DFT results

AuScSe$_{2}$ (P3m1, trigonal), keeping the AgScSe$_{2}$ lattice; DD-RSH-CAM; calculated energy gap: 1.62 eV
Mg$_{3}$ZnSe$_{3}$Te (Pmm2, orthorhombic); MN12-SX; calculated energy gap: 2.54 eV
ordered RuIn$_{0.2}$Al$_{0.8}$ (P4/mmm, tetragonal); BLYP; near-Fermi-level density of states (DOS, window half-width ≈ 0.2 eV): 0.861 states/eV per atom
HfTiC (R3m); WC (remark: doubtful: it includes the strain energy of another functional's geometry); ΔH$_{f}$: -0.73 eV/atom
Y$_{3}$PdNiCuGa$_{3}$ (P$\bar{6}$, hexagonal); SevenNet-0 (machine-learned potential) (remark: doubtful: it relaxed to a cell whose proportions differ from the given one's by over 8%); elastic modulus C$_{44}$: 22.76 GPa; VRH Poisson's ratio: 0.418; longitudinal wave velocity of the polycrystalline aggregate: 4.037 km/s; transverse sound velocity v$_{t}$ of the polycrystalline aggregate: 1.519 km/s; Debye temperature Θ$_{D}$ from the average sound velocity: 192.1 K
CO$_{2}$ (Pa$\bar{3}$, cubic), at p = 4 GPa; HLE17 (remark: doubtful); conduction-band effective mass: 5.90 m0
C$_{6}$H$_{3}$I$_{2}$NSe$_{3}$ (P$\bar{1}$, triclinic); rVV10; lowest zone-center optical phonon frequency (negative if imaginary): 33.60 1/cm
Mn$_{2}$Cr$_{3}$AlS$_{8}$ (R$\bar{3}$m, rhombohedral); LDA; largest single-site spin moment (m$_{max}$): 3.971 μ_B